Task: estimate the r²SCAN+rVV10 result for one Kr atom in amorphous LaAlO3 (at one cell's bottleneck, in a ring of 5 Al and 5 O atoms, centred 1.62 Å from the nearest atom of the undisturbed glass, closest contact Kr to O 2.56 Å, at the transition state) (remark: a learned potential made the glass; bonds of the glass change; a lower path may be missing).
Answer: Bader effective charge of krypton -0.08 e, maximum host-atom displacement 1.21 Å and ΔE_strain of the amorphous host 1.56 eV

Task: estimate the r²SCAN+rVV10 result for one Kr atom in amorphous GeSe2 (at one cell's bottleneck, centred 2.23 Å from the nearest atom of the undisturbed glass, closest contact Kr to Se 3.14 Å, at the transition state) (remark: a learned potential made the glass).
Answer: Bader effective charge of krypton -0.03 e, maximum host-atom displacement 1.36 Å and ΔE_strain of the amorphous host 0.86 eV